rhombohedral FeGaRh₂O₆ (R3, rhombohedral), start: r²SCAN
functional: G₀W₀@r²SCAN
band gap by G0W0 from r2SCAN: 2.14 eV
least direct gap within one spin by G0W0 from r2SCAN: 2.19 eV
splitting of the conduction edge between the spins by G0W0 from r2SCAN: 0.00 eV
splitting of the valence edge between the spins by G0W0 from r2SCAN: 0.00 eV

tetragonal CdFe₂F₆ (P4₂/mnm, tetragonal), start: r²SCAN
functional: G₀W₀@r²SCAN
band gap by G0W0 from r2SCAN: 3.20 eV
least direct gap within one spin by G0W0 from r2SCAN: 3.20 eV
splitting of the conduction edge between the spins by G0W0 from r2SCAN: 0.00 eV
splitting of the valence edge between the spins by G0W0 from r2SCAN: 0.00 eV